At the rev-vdW-DF2//r2SCAN+rVV10 level, the etch step (*O)SiF3 + H(g) → *OH + SiF3(g) (H• breaking the last Si-O back bond, from the O side; once the site has reacted with 2 HF) on amorphous SiO₂ with 4.1 F/nm² (initial first coordination shell of one Si: F at 1.56, 1.57, 1.57 Å and O at 1.60 Å, in-plane cell area 1.45 nm²) (remark: not checked against measurements; one patch of a glass that a learned potential made; one site of one small amorphous model; the surface is metastable, as it has a lower form) shows an E_ads before reaction (negative = bound) of -0.09 eV and an energy change of reaction, separated reactants to products after desorption of 0.60 eV.